Computed values

Formula & Symmetry & Method & Remark & Mixing enthalpy with respect to C2/m WTlOBr4 and C2/m WTlOI4 [meV atom⁻¹] \\
\hline
WTlOI2Br2 & C2/m & r²SCAN & doubtful: it includes the strain energy of another functional's geometry & 1.069 \\